Calculated properties

| crystal | system | functional | nitrogen-cobalt distance in the transition-state geometry, for the bond that forms [Å] | hydrogen-chlorine distance in the transition-state geometry, for the bond that forms [Å] | hydrogen-nitrogen distance in the transition-state geometry, for the bond that breaks [Å] | chlorine-cobalt distance in the transition-state geometry, for the bond that breaks [Å] | ν_imag of the transition state (lower bound) [cm^-1] |
|---|---|---|---|---|---|---|---|
| (101̄4) CoCl₂ with one additional CoCl₂ unit | ligand transfer Cl* + H(Me2amd) → Me2amd* + HCl (Me2amd = N,N'-dimethylacetamidinate), which hands Me2amd to the added Co atom (originally bonded to 4 Cl), 1.49 nm² slab cell | r2SCAN+rVV10 | 2.06 | 1.29 | 2.22 | 2.76 | 184 |